DFT results

Formula  Symmetry  Method  Remark  ΔEf [eV atom⁻¹]  measured
NaLi2MnF6  P21/c  PBE+U  -  -3.01  -
B2 CaHg  -  DFT (PBEsol)  -  -0.61  formation enthalpy -114 kJ/mol, or -0.589 eV/atom (298 K, Knudsen effusion mass spectrometry)
LiCdC₁₂  P6/mmm  DFT (PBEsol)  doubtful: it includes the strain energy of another functional's geometry  0.18  -
Mo₃IrCuAl₃  P3m1  DFT (PBEsol)  -  -0.09  -
GeC  P63/mmc  PET-OMat-S (machine-learned potential)  doubtful: it includes the strain energy of another functional's geometry  0.83  -
tetragonal Ru₂Si₃  -  PET-OMat-S+D3(BJ) (machine-learned potential)  -  -0.65  -
Mg₃GaC  Pm3̄m  DFT (PBEsol)  -  0.14  -
Ti₃Pt₃GeSi₂  P6̄  r2SCAN meta-GGA  doubtful: it includes the strain energy of another functional's geometry  -0.96  -
Sn₂Pt₂S₇Se  Cm  DFT (PBE)  -  -0.39  -
LiCaP  P6̄2m  r2SCAN meta-GGA  -  -1.19  -
Pb₂Sn₂S₃Se  Pm  DFT (PBEsol)  -  -0.49  -
GdPtIn₄  Pmma  PBE+U  -  -0.39  -